DFT results

At the r²SCAN+rVV10 level, h-BN-like ZnO with 33.3% Mg substitution on the cation sublattice, layers constrained to be planar (on a wurtzite-phase (0001) template at +2% epitaxial strain, single quasirandom Zn32Mg16O48 supercell) shows a volume per cation site of 21.49 Å³, a c/a ratio of 1.377 and a mean in-plane stress (positive if tensile) of -13.2 GPa.
According to r²SCAN+rVV10, wurtzite GaN with Mg on 12.5% of the cation sites and Hf on 12.5% of the cation sites (stress-free, one quasi-random Ga36Mg6Hf6N48 cell, lowest unconstrained path found for polarization reversal in 48 formula units) has a volume per cation site (at the transition state) of 24.28 Å³, a c/a ratio (at the transition state) of 1.602 and a calculated band gap (at the transition state) of 1.91 eV.
At the r²SCAN+rVV10 level, tetragonal HfO2 (P42/nmc) whose cation sites are 6.25% Al and 6.25% Sc and whose O sites are 3.12% vacant for charge compensation (zero pressure, one Hf28Al2Sc2O62 SQS) (remark: the tetragonal cell is distorted, and is tetragonal only on average) shows a volume per cation site of 32.72 Å³.
According to r²SCAN+rVV10, the antipolar Pbca phase of HfO2 with Ba substituted on 3.12% of the cation sites and 1.56% of the O sites vacant for charge compensation (lattice-matched to the polar phase's (001) plane under -2% biaxial strain, own minimum-energy orientation, cation disorder from a single Hf31BaO63 SQS) has a volume per cation site of 33.26 Å³ and a mean in-plane stress (positive if tensile) of 0.0 GPa.
At the r²SCAN+rVV10 level, strontium- and germanium-codoped wurtzite GaN, with 12.5% and 12.5% of cation sites occupied, respectively (zero pressure, one Ga36Sr6Ge6N48 SQS) shows a volume per cation site of 24.51 Å³, a c/a ratio of 1.618 and a mean internal parameter u of 0.3785.
According to r²SCAN+rVV10, Ge-substituted Pbca ZrO2 (antipolar orthorhombic), Ge/(all cations) = 6.25% (lattice-matched to the polar phase's (111) plane under +2% biaxial strain, own minimum-energy orientation, cation disorder from a single Zr30Ge2O64 SQS) has a volume per cation site of 34.18 Å³ and a mean in-plane stress (positive if tensile) of 7.2 GPa.
At the r²SCAN+rVV10 level, zinc- and tantalum-codoped wurtzite GaN, with 8.33% and 4.17% of cation sites occupied, respectively (stress-free, single Ga42Zn4Ta2N48 special quasirandom structure, collective polarization reversal through the hexagonal-BN-like intermediate) shows a volume per cation site (at the transition state) of 22.50 Å³, a c/a ratio (at the transition state) of 1.425 and a calculated band gap (at the transition state) of 1.78 eV.
According to r²SCAN+rVV10, polar orthorhombic (Pca21) ZrO2 with Ba on 3.12% of the cation sites and compensating vacancies on 1.56% of the O sites (biaxially strained (-2%) (001) film, single Zr31BaO63 SQS, coherent polarization reversal by exchange of the polar and nonpolar spacer layers) has a volume per cation site (at the transition state) of 33.40 Å³ and a calculated band gap (at the transition state) of 4.22 eV.
At the r²SCAN+rVV10 level, yttrium- and cerium-doped Pca2_1 Hf0.5Zr0.5O2 with the two dopants on 12.5% and 6.25% of the cation sites respectively and 3.12% of the O sites vacant for charge compensation (zero pressure, one Hf13Zr13Y4Ce2O62 SQS) (remark: the polar phase is strongly distorted; a more distorted form of the stress-free polar phase is lower) shows a volume per cation site of 34.51 Å³ and a mean polar displacement of the anions from their fluorite sites of 0.178 Å.
According to r²SCAN+rVV10, hexagonal Al0.75Sc0.25N (layered, basal planes fixed flat) with site occupancies of 4.17% Mg (cation) and 4.17% O (anion) (zero pressure, one Al34Sc12Mg2N46O2 SQS) has a volume per cation site of 21.33 Å³ and a c/a ratio of 1.256.
According to r²SCAN+rVV10, polar Pca2₁ Hf0.5Zr0.5O2 with cation-site fractions of 6.25% Ba and 12.5% Ta (zero pressure, one Hf13Zr13Ta4Ba2O64 SQS) has a volume per cation site of 34.14 Å³ and a mean polar displacement of the anions from their fluorite sites of 0.298 Å.
At the r²SCAN+rVV10 level, h-BN-like AlN with 16.7% Gd substitution on the cation sublattice, layers constrained to be planar (on a wurtzite-phase (0001) template at -2% epitaxial strain, single quasirandom Al40Gd8N48 supercell) shows a volume per cation site of 22.64 Å³, a c/a ratio of 1.653 and a mean in-plane stress (positive if tensile) of -20.3 GPa.
According to r²SCAN+rVV10, polar orthorhombic (Pca21) Hf0.5Zr0.5O2 with Ti on 6.25% of the cation sites (stress-free, one quasi-random Hf15Zr15Ti2O64 cell, uniform polarization reversal with the polar and spacer layers swapping roles) (remark: another path to the same state is lower) has a volume per cation site (at the transition state) of 35.38 Å³ and a calculated band gap (at the transition state) of 3.84 eV.
According to r²SCAN+rVV10, ZrO2 in the tetragonal P42/nmc phase with 6.25% silicon substitution on the cation sublattice (zero pressure, one Zr30Si2O64 SQS) has a volume per cation site of 33.41 Å³.
According to r²SCAN+rVV10, polar orthorhombic (Pca21) Hf0.5Zr0.5O2 with Mn on 3.12% of the cation sites and compensating vacancies on 1.56% of the O sites (stress-free, one quasi-random Zr16Hf15MnO63 cell, lowest unconstrained path found for polarization reversal in 32 formula units) has a volume per cation site (at the transition state) of 33.47 Å³ and a calculated band gap (at the transition state) of 2.50 eV.
According to r²SCAN+rVV10, h-BN-like AlN with 16.7% Lu substitution on the cation sublattice, layers constrained to be planar (on a wurtzite-phase (0001) template at 0% epitaxial strain, single quasirandom Al40Lu8N48 supercell) has a volume per cation site of 20.32 Å³, a c/a ratio of 1.423 and a mean in-plane stress (positive if tensile) of -28.2 GPa.